Simulation summary

Crystal  Space group  System  Theory  Remark  E_cleav [meV Å⁻²]  Azimuthally averaged tensile surface stress [N/m]
MgMoTeO₆  P2₁2₁2, #18  (001) surface, terminated by 2 O over Mo  r2SCAN+rVV10  -  33.3  0.1
UO2Br  Cmcm  (010) surface, ending in Br over UO  r2SCAN+rVV10  -  14.7  0.1
Sn₅Te₆  R3̄m, #166  (0001) surface, terminated by Te over Sn  r2SCAN+rVV10  -  21.3  0.2
ScOCl  Pmmn, #59  (001) surface, terminated by Cl over Sc  r2SCAN+rVV10  -  13.4  0.0
V₂O₅  Pnma, #62  (001) surface, terminated by half a plane of O over O, O, V, 2 O, V, V, 2 O, V, O, O, 2 O and O  r2SCAN+rVV10  -  26.6  0.2
Te3SeO8  P-1  (001) surface, ending in O over Se  r2SCAN+rVV10  -  27.9  -0.1
BiSiSe₃  R3̄, #148  (0001) surface, terminated by 3 Se over Si  r2SCAN+rVV10  -  16.8  0.1
Nb₂CS₂  R3̄m, #166  (0001) surface, terminated by S over Nb  r2SCAN+rVV10  -  26.3  0.2
In4(P2S6)3  P21/c  (100) surface, ending in 9 S over 3 P  r2SCAN+rVV10  -  16.8  0.0
In₂Te₅(II)  -  (001) surface, terminated by Te over Te and In  r2SCAN+rVV10  -  20.3  0.0
GeIrS₃  P2₁/m, #11  (001) surface, terminated by S over S and Ge  r2SCAN+rVV10  -  22.0  0.1
Tm(NO₃)₃  P2₁/c, #14  (100) surface, terminated by O over O and N  r2SCAN+rVV10  4f levels left out  16.2  0.0
Te₂SeO₇  Pmn2₁, #31  (010) surface, terminated by O over Se, 2 O and O  r2SCAN+rVV10  -  44.3  0.2
MoS2  P63/mmc  (0001) surface, ending in S over Mo  r2SCAN+rVV10  -  15.8  0.0
Sn₂Se₃S  P1̄, #2  (100) surface, terminated by 3 Se over S  r2SCAN+rVV10  -  16.6  0.1
HfZrSe₄  C2/m, #12  (100) surface, terminated by 2 Se over HfZr  r2SCAN+rVV10  -  17.8  0.0